Calculated properties

ordered WAl$_{0.5}$In$_{0.5}$O$_4$ [P$\bar{3}$m1] was studied in DFT-PBEsol (remark: doubtful: the cell and its end members may not have kept one structure), where its enthalpy of mixing ΔH$_{mix}$ from the P$\bar{3}$m1 end members WInO$_4$ and WAlO$_4$ equals 193.5 meV per atom.